(11-20)-oriented rhombohedral lithium indium disulfide surface [R3m, #160], 3.8 Å film
functional: PBEsol
γ_surf: 0.26 J/m²

ScGaN2 [P3m1], (11-20) surface, 6.7 Å film
functional: PBE
γ_surf: 1.33 J/m²

(100)-oriented orthorhombic intermetallic TaMo surface [Cmmm, #65], 6.4 Å film
functional: PBE
remark: doubtful: it includes the strain energy of another functional's geometry
γ_surf: 3.33 J/m²

(100)-oriented orthorhombic Ge1 Pd1 Pt1 Si1 surface [Pmn21, #31], 7.2 Å film
functional: WC
γ_surf: 1.60 J/m²

(111)-oriented L12 MnPt3 surface [Pm-3m, #221], 8.9 Å film
functional: MACE-MPA-0 (machine-learned potential)
γ_surf: 1.67 J/m²

(001)-oriented cubic manganese monoselenide surface [Fm-3m, #225], 10.5 Å film
functional: MACE-MPA-0 (machine-learned potential)
remark: not the ground state
γ_surf: 0.22 J/m²

wurtzite ZnSe [P63mc], (11-20) surface, 4.0 Å film
functional: PET-OMAD-S+D3(BJ) (machine-learned potential)
γ_surf: 0.56 J/m²
experiment: ZnSe (F-43m): surface energy = 0.6 J/m² ((110) face, fracture energy, fracture experiments)

Na3Ag2Cl5 [C2/m], (100) surface, 22.9 Å film
functional: SevenNet-l3i5+D3(BJ) (machine-learned potential)
γ_surf: 0.59 J/m²

(001)-oriented beta-zirconium monosilicide surface [Cmcm, #63], 9.4 Å film
functional: PBE
remark: doubtful: it includes the strain energy of another functional's geometry
γ_surf: 1.80 J/m²

(100)-oriented orthorhombic zirconium nickel silicide ZrNiSi2 surface [Pmn21, #31], 9.6 Å film
functional: PBE
remark: doubtful: it includes the strain energy of another functional's geometry
γ_surf: 1.29 J/m²

(11-20)-oriented rhombohedral sodium lanthanum oxide surface [R-3m, #166], 5.5 Å film
functional: MACE-MPA-0 (machine-learned potential)
γ_surf: 1.11 J/m²

(001)-oriented orthorhombic iron diantimonide surface [Pnnm, #58], 4.7 Å film
functional: MACE-MPA-0 (machine-learned potential)
γ_surf: 0.88 J/m²

In2S3 [R-3c], (0001) surface, 11.9 Å film
functional: r2SCAN
remark: doubtful: it includes the strain energy of another functional's geometry
γ_surf: 0.21 J/m²

(001)-oriented cubic elemental tantalum surface [Pm-3n, #223], 5.9 Å film
functional: PET-OMat-S (machine-learned potential)
γ_surf: 2.47 J/m²
experiment: Ta (bcc, Im-3m): mean surface energy = 2.8 J/m²

(100)-oriented monoclinic tungsten titanium carbide WTi5C6 surface [C2/m, #12], 6.4 Å film
functional: SevenNet-0 (machine-learned potential)
γ_surf: 2.04 J/m²

(001)-oriented cubic yttrium dodecaboride surface [Fm-3m, #225], 11.2 Å film
functional: PBEsol
γ_surf: 3.89 J/m²